Computed values

We ran rev-vdW-DF2 on the reaction HN(CH3)2* → N(CH3)2* + H* on Al-terminated γ-TiAl(110) precovered with 17.5 Al per nm² (supercell area of 1.37 nm²) (remark: not checked against measurements) and found that its reaction energy (each species adsorbed separately) is -0.38 eV. When the reaction Al(Me-amd)(C2H5)* → Al(Me-amd)* + C2H5* on Al/Cu-terminated θ-CuAl2(101) (Me-amd: N,N'-dimethylacetamidinate) is calculated with optB88-vdW//rev-vdW-DF2 (remark: this method puts whole depositions too far uphill), the reaction energy (each species adsorbed separately) is 0.26 eV. When the surface reaction TaH₃(a) → TaH₂(a) + H(a) on the N termination of ε-TaN(101̄1) is calculated with optB88-vdW//rev-vdW-DF2 (remark: this method puts whole depositions too far uphill), the reaction energy (each species adsorbed separately) is -0.26 eV. When AlH₂(acac)* → AlH₂* + acac* over the Al-terminated NiAl(100) slab (acac: acetylacetonate) is calculated with r²SCAN+rVV10//rev-vdW-DF2 (remark: this method puts whole depositions too far uphill; a bond is so stretched that an adsorbate may be little more than its pieces), the reaction energy (each species adsorbed separately) is 0.29 eV.